Calculated properties

Crystal; Space group; Case; Functional; Remark; Result
antifluorite magnesium plumbide; -; uniaxially strained by -1.5% along [001]; PW91; without LO-TO splitting; top optical phonon 204 cm⁻¹
SbB5N6; R32, no. 155; at the lattice parameters of AlB5N6; PBE+D3(BJ); -; "mean distance to the nearest neighbour 1.477 Å; mean distance from the Sb site to its 3 nearest neighbours 1.972 Å"
antifluorite beryllium carbide; -; -; GW (G0W0@PBE); -; computed band gap 1.95 eV
W2Ti2S3Se5; P3m1; -; r2SCAN+rVV10; doubtful: it includes the strain energy of another functional's geometry; energy of formation -0.97 eV per atom